Calculated properties

Within HSE06, Sc7InO12 (Pm) (remark: doubtful: it includes the strain energy of another functional's geometry) is found to have a ΔE_mix vs. Pnma Sc2O3 and Pnma In2O3 of 6.195 meV atom⁻¹.